DFT results

Hf3TiZn12 in P4/mmm by r²SCAN → sizes of spin moments (with spin-orbit coupling, Ti) 0.73 μB
Tl$_{3}$Cr$_{2}$PuS$_{6}$ in No. 12 by r²SCAN → sizes of spin moments (with spin-orbit coupling, Cr) 2.87 μB, sizes of spin moments (with spin-orbit coupling, Pu) 4.38 μB, net spin moment (with spin-orbit coupling) 10.82 μB per formula unit